CaCdF4 in R-3m, (11-20) surface, 5.7 Å film by PBEsol → mean nearest-neighbour (NN) spacing 2.271 Å, distance between the top and bottom atomic planes of the slab 3.862 Å, shortest interatomic distance d_min 2.248 Å
intermetallic Na2Pt in P63/mmc, (10-10) face, 4.2 Å film by PBEsol → mean nearest-neighbour (NN) spacing 2.718 Å, distance between the top and bottom atomic planes of the slab 4.721 Å, shortest interatomic distance d_min 2.641 Å
GaBi, (110) film, about 13 Å thick, with As for the outermost Bi by PBEsol → mean nearest-neighbour (NN) spacing 2.613 Å, thickness between the outermost atoms 11.02 Å, nearest-neighbour distance from a substitution site to the rest of the slab 2.451 Å
ZnAl2S4 in R3m, sheet, 2 layers by PBE+D3(BJ) → mean nearest-neighbour (NN) spacing 2.280 Å, thickness between the outermost atoms 20.81 Å, mean interlayer spacing ⟨d⟩ 11.79 Å
TiSSe in P3m1, ultrathin sheet, 4 layers by PBE+D3(BJ) → mean nearest-neighbour (NN) spacing 2.451 Å, thickness between the outermost atoms 20.32 Å, mean interlayer spacing ⟨d⟩ 5.772 Å
cobalt nickel silicide (CoNiSi2) in P21, (001) face, 4.5 Å film by PBE → mean nearest-neighbour (NN) spacing 2.290 Å, distance between the top and bottom atomic planes of the slab 2.825 Å, shortest interatomic distance d_min 2.271 Å
C49 titanium disilicide in Cmcm, (100) face, 3.5 Å film by PBEsol → mean nearest-neighbour (NN) spacing 2.432 Å, distance between the top and bottom atomic planes of the slab 2.374 Å, shortest interatomic distance d_min 2.370 Å
ordered Ga0.75Al0.25P0.25As0.75 in R3m, (11-20) face, 9.9 Å film by PBEsol → mean nearest-neighbour (NN) spacing 2.401 Å, distance between the top and bottom atomic planes of the slab 8.536 Å, shortest interatomic distance d_min 2.316 Å
r-boron nitride in R3m, ultrathin sheet, 4 layers by rev-vdW-DF2 → mean nearest-neighbour (NN) spacing 1.451 Å, thickness between the outermost atoms 9.797 Å, mean interlayer spacing ⟨d⟩ 3.265 Å
LiAg in I41/amd, (001) surface, 9.1 Å film by PBE → mean nearest-neighbour (NN) spacing 2.778 Å, distance between the top and bottom atomic planes of the slab 7.715 Å, shortest interatomic distance d_min 2.761 Å
ordered Sc0.5Ga0.5N in Pmn21, (100) face, 5.0 Å film by PBEsol → mean nearest-neighbour (NN) spacing 1.924 Å, distance between the top and bottom atomic planes of the slab 3.467 Å, shortest interatomic distance d_min 1.855 Å
IrCoSi2 in P21, (001) surface, 4.6 Å film by PBEsol → mean nearest-neighbour (NN) spacing 2.314 Å, distance between the top and bottom atomic planes of the slab 2.858 Å, shortest interatomic distance d_min 2.268 Å
ordered Hf0.5Ti0.5 in C2, (100) face, 10.5 Å film by PBEsol → mean nearest-neighbour (NN) spacing 2.797 Å, distance between the top and bottom atomic planes of the slab 9.123 Å, shortest interatomic distance d_min 2.677 Å
TiNbGe2 in Cmmm, (010) surface, 9.4 Å film by PBEsol → mean nearest-neighbour (NN) spacing 2.604 Å, distance between the top and bottom atomic planes of the slab 7.022 Å, shortest interatomic distance d_min 2.586 Å
ordered Hf0.5Zr0.5Se1.25S0.75, ultrathin sheet by PBE → mean nearest-neighbour (NN) spacing 2.609 Å, thickness between the outermost atoms 3.217 Å, a 7.478 Å, unit-cell parameter b 12.95 Å, mean Se–neighbor distance (3 nearest neighbors) 2.694 Å, mean S–neighbor distance (3 nearest neighbors) 2.566 Å
ordered In0.5Ga0.5N in Pmn21, (100) face, 10.2 Å film by PBE → mean nearest-neighbour (NN) spacing 1.979 Å, distance between the top and bottom atomic planes of the slab 8.848 Å, shortest interatomic distance d_min 1.855 Å
lead metaantimonate (PbSb2O6) in P-31m, (11-20) face, 5.4 Å film by PBE → mean nearest-neighbour (NN) spacing 1.991 Å, distance between the top and bottom atomic planes of the slab 4.240 Å, shortest interatomic distance d_min 1.872 Å
2H delafossite copper indium oxide, (11-20) face, 8.2 Å film by LDA → mean nearest-neighbour (NN) spacing 1.874 Å, distance between the top and bottom atomic planes of the slab 6.503 Å, shortest interatomic distance d_min 1.788 Å
orthorhombic zinc silicon nitride in Pna21, (010) face, 15.6 Å film by PBEsol → mean nearest-neighbour (NN) spacing 1.792 Å, distance between the top and bottom atomic planes of the slab 14.49 Å, shortest interatomic distance d_min 1.652 Å
cubic aluminum monophosphide, (110) face, 11.6 Å film by r2SCAN → mean nearest-neighbour (NN) spacing 2.338 Å, distance between the top and bottom atomic planes of the slab 10.02 Å, shortest interatomic distance d_min 2.310 Å
TaWMo in Fmm2, (010) surface, 4.6 Å film by PBE → mean nearest-neighbour (NN) spacing 2.617 Å, distance between the top and bottom atomic planes of the slab 2.344 Å, shortest interatomic distance d_min 2.545 Å
copper tin oxide (CuSnO2) in P4mm, ultrathin sheet, 2 layers by PBE+D3(BJ) → mean nearest-neighbour (NN) spacing 2.020 Å, thickness between the outermost atoms 5.929 Å, mean interlayer spacing ⟨d⟩ 4.380 Å
copper titanium oxide (CuTiO2) in R-3m, (11-20) face, 7.3 Å film by PBEsol → mean nearest-neighbour (NN) spacing 1.881 Å, distance between the top and bottom atomic planes of the slab 5.735 Å, shortest interatomic distance d_min 1.817 Å
In5P3As2 in Cm, (010) surface, 8.6 Å film by PBE → mean nearest-neighbour (NN) spacing 2.578 Å, distance between the top and bottom atomic planes of the slab 7.100 Å, shortest interatomic distance d_min 2.548 Å